First-principles data

Task: estimate the r²SCAN+rVV10 result for Ru(10-10) + 2.2 O/nm² (adsorbed on the bare surface) (lateral cell area of 0.92 nm²) (remark: r2SCAN+rVV10's magnetism here may be an artefact; this method missed its lab check on level shifts).
Answer: Φ 5.14 eV and work function change upon surface modification 0.28 eV